Simulation summary

Q: What does PBEsol on HSE06 geometries give for Sr incorporated on the Al sublattice (Sr_Al) in wurtzite AlN (charge +2, spin 3/2, about Cs symmetry, nucleus: Al with 4 N at 1.84 to 1.91 Å, 1.91 Å from the atom with the most spin, mean of 4 alike) (remark: the ground state is unsure; the sign means little, as η is near 1)?
A: The quadrupole coupling eQVzz/h of ²⁷Al is -5.68 MHz.

Task: estimate the hybrid DFT (HSE06) result for interstitial Ta in α-Al2O3 (R-3c) (charge +2, spin 1/2, about Ci symmetry, nucleus: Al with 6 O at 1.80 to 2.01 Å, 2.9 Å from the atom with the most spin, mean of 2 alike) (remark: this charge is never the stable one; the sign means little, as η is near 1).
Answer: quadrupole coupling eQVzz/h of ²⁷Al -3.31 MHz and field-gradient asymmetry η 1